Calculated properties

compound; system; functional; remark; energy relative to the polar orthorhombic Pca2_1 phase [meV per formula unit]
Hf0.5Zr0.5O2 in the monoclinic P21/c phase, Al substituting on 6.25% of cation sites and Cl on 3.12% of anion sites; stress-free, one quasi-random Hf15Zr15Al2O62Cl2 cell; LDA; not checked against measurements; -42.4
charge-compensated Gd-doped tetragonal Hf0.25Zr0.75O2 (P42/nmc) with Gd on 12.5% of cation sites and vacancies on 3.12% of O sites; stress-free, one quasi-random Zr21Hf7Gd4O62 cell; r2SCAN; "the same calculation in r2SCAN+rVV10 missed its lab check; the polar phase is strongly distorted; a more distorted form of the stress-free polar phase is lower"; -46.9
(Sc, V):Hf0.5Zr0.5O2, antipolar orthorhombic Pbca, Sc/(all cations) = 9.38%, V/(all cations) = 9.38%; stress-free, one quasi-random Hf13Zr13Sc3V3O64 cell; r2SCAN; not checked against measurements; 22.0
(Si, Ce):HfO2, antipolar orthorhombic Pbca, Si/(all cations) = 6.25%, Ce/(all cations) = 6.25%; stress-free, one quasi-random Hf28Si2Ce2O64 cell; r2SCAN+rVV10; not checked against measurements; 13.0
(Ba, Ta):HfO2, antipolar orthorhombic Pbca, Ba/(all cations) = 6.25%, Ta/(all cations) = 12.5%; stress-free, one quasi-random Hf26Ta4Ba2O64 cell; HSE06 on r2SCAN+rVV10 geometries; not checked against measurements; -14.2
(Zn, Mo):ZrO2, antipolar orthorhombic Pbca, Zn/(all cations) = 6.25%, Mo/(all cations) = 6.25%; stress-free, one quasi-random Zr28Zn2Mo2O64 cell; r2SCAN+rVV10; not checked against measurements; -4.2
tetragonal (P42/nmc) HfO2 with S on 3.12% of the anion sites; stress-free, Hf32O62S2 cell; LDA; "the same calculation in r2SCAN+rVV10 missed its lab check; the tetragonal cell is distorted, and is tetragonal only on average"; 54.1
monoclinic P21/c Hf0.5Zr0.5O2 with 6.25% cation-site Tm doping and 1.56% of O sites vacant for charge compensation; stress-free, one quasi-random Hf15Zr15Tm2O63 cell; PBEsol; not checked against measurements; -47.7
monoclinic HfO2 (P21/c) in which lanthanum takes 12.5% of the metal sites by successively filling neighboring metal planes normal to the polar phase's c axis and is compensated by vacancies at 3.12% of the oxygen positions; stress-free, Hf28La4O62 cell; LDA; "not checked against measurements; the polar phase is strongly distorted"; 11.1
P42/nmc tetragonal HfO2:(La,H), La on 6.25% of cation sites, H on 3.12% of anion sites; stress-free, one quasi-random Hf30La2O62H2 cell; PBEsol; "the same calculation in r2SCAN+rVV10 missed its lab check; the tetragonal cell is distorted, and is tetragonal only on average"; 55.3
monoclinic (P21/c) Hf0.5Zr0.5O2 with N on 3.12% of the anion sites and F on 3.12% of the anion sites; stress-free, one quasi-random Hf16Zr16O60N2F2 cell; HSE06 on r2SCAN+rVV10 geometries; not checked against measurements; -72.9
monoclinic (P21/c) Hf0.25Zr0.75O2 with La on 12.5% of the cation sites and compensating vacancies on 3.12% of the O sites; stress-free, one quasi-random Zr21Hf7La4O62 cell; PBEsol; "not checked against measurements; the polar phase is strongly distorted"; -9.0